First-principles data

We ran r²SCAN+rVV10 on the ligand transfer O* + CCl4 → O-CCl3* + Cl*, which hands Cl to a top Ti atom (originally bonded to 5 O) on unmodified anatase TiO2(101) (cell area 1.55 nm²) and found that its length of the new Cl-Ti bond in the product is 2.24 Å and its length of the new C-O bond in the product is 1.25 Å.